First-principles data

1. Pb2PaO4Cl (P4/mmm): r2SCAN+rVV10 formation energy -2.56 eV per atom
2. Tl3MoCl5 (thallium molybdenum chloride) (Pc): r2SCAN+U+rVV10 density 5.74 g/cm³, energy above competing phases 62 meV/atom